DFT results

AlZnAg in P3m1, no. 156 by DFT (r2SCAN) → shear modulus 24.5 GPa, Young's modulus of elasticity 67.9 GPa, Poisson ratio 0.38, calculated density 7.00 g cm⁻³, bulk modulus under hydrostatic loading 96.7 GPa, elastic anisotropy (universal index) 2.7
La2IrAgC in P4/mmm by DFT (r2SCAN) → N(EF) including spin-orbit coupling 0.36 per eV per atom
FeSb2F8 in P-1, 121Sb Mössbauer spectrum by r2SCAN+rVV10 → Sb isomer shift relative to InSb -7.43 mm/s, Sb quadrupole coupling constant 13.71 mm/s, Vzz(Sb) -31.3 ×10²¹ V/m², (Vxx − Vyy)/Vzz at the Sb site 0.11
Ca5VO6 in C2/m by r2SCAN+U → band-gap shift per unit pressure -23.6 meV/GPa, calculated ∂Eg/∂(ln V) 2.95 eV, calculated change in the smallest direct energy gap per unit volumetric strain 2.74 eV, volume scaling exponent of the magnetic moment 0.11, bulk modulus under hydrostatic loading 125 GPa
CaAg3O4 in Pm-3n by DFT (r2SCAN) → Vzz(Ag) 11.7 ×10²¹ V/m², (Vxx − Vyy)/Vzz at the Ag site 0.00, Vzz(Ca) 0.00 ×10²¹ V/m², Vzz(O) -11.1 ×10²¹ V/m², (Vxx − Vyy)/Vzz at the O site 0.00, absolute value of eQV_zz/h at the oxygen nucleus 6.87 MHz
BiTaTi₄ in P-1, no. 2 by DFT (r2SCAN) → μ0M 0.20 T, degree of spin polarisation at the Fermi energy 5 %
Ta₂PbTl₂O₇ in I4/mmm, no. 139 by DFT (r2SCAN) → cell volume per atom 15 A^3/atom
C₃H₃N₃O₂ in P2₁/c, no. 14 by hybrid DFT (HSE06) → calculated VBM–CBM gap 3.4 eV
spinel cadmium indate by hybrid DFT (HSE06) → calculated direct gap Eg^dir 2.61 eV, calculated band-gap energy (incl. SOC) 2.52 eV
Rb2KWS4 in I-4 by r2SCAN+rVV10 → ΔHf -1.1 eV atom⁻¹
Mg2NiAu in P4/mmm by DFT (r2SCAN) → Drude plasma frequency 6.87 eV, RMS Fermi velocity 8.24 ×10⁵ m/s, product of electrical resistivity ρ and carrier mean free path λ 8.82 ×10⁻¹⁶ Ω m², smallest intraband plasma frequency 6.80 eV, max. plasma freq. 6.91 eV, resistivity scaling figure of merit ρλ for the best axis 8.47 ×10⁻¹⁶ Ω m²
Ca₂O₂H₂BrCl in P3m1, no. 156 by DFT (r2SCAN) → effective mass of electrons in the (001) plane 0.43 mₑ, electron effective mass me* along the c direction 0.39 mₑ
PdSrLiP₂ in I-4m2, no. 119 by DFT (r2SCAN) → Vzz(Li) -0.02 ×10²¹ V/m², Vzz(Sr) -0.20 ×10²¹ V/m², (Vxx − Vyy)/Vzz at the Sr site 0.00, absolute value of eQV_zz/h at the strontium nucleus 1.44 MHz, max. NQR freq. (Sr) 0.241 MHz, Vzz(P) 7.68 ×10²¹ V/m²
Ru₂YAs₂ in I4/mmm, no. 139 by DFT (r2SCAN) → cell volume per atom 17 A^3/atom
Ga₃Zn₆La₂ in P-62m, no. 189 by DFT (r2SCAN) → first-neighbor distance r(Zn–Ga) 2.51 Å, dNN(Zn–Zn) 2.51 Å, first-neighbor distance r(La–Ga) 3.22 Å
Bi₄Cu₃La₃ in I-43d, no. 220 by r2SCAN+rVV10 → La 5d electron count per atom (filled states) 2.2, band center ε_5d − E_VBM of occupied La states -2.32 eV, La 4f electron count per atom (filled states) 0.2, band center ε_4f − E_VBM of occupied La states -1.49 eV, Cu 3d electron count per atom (filled states) 9.7, band center ε_3d − E_VBM of occupied Cu states -3.14 eV